Calculated properties

Compound & Symmetry & Functional & Remark & Result \\
\hline
AgInTe$_{2}$(110) deposited on CoSb$_{3}$(110) & - & r²SCAN+rVV10 & - & shortest interatomic distance across the interface 2.48 Å \\
Cu$_{2}$O(111)–Ir(001) interface & - & r²SCAN+rVV10 & this method failed a lab check: a work of adhesion's change between two substrates & interface separation energy 2.87 J m⁻²; W$_{adh}$ (upper limit 2 × metal surface energy) 2.87 J m⁻²; Young's contact angle 101 deg \\
Si(111)/LaGe interface & - & r2SCAN meta-GGA & - & energy per unit interface area 0.235 J m⁻² \\
ZnAlAsS & R3m & HSE06 hybrid DFT & - & calculated energy band gap 2.27 eV \\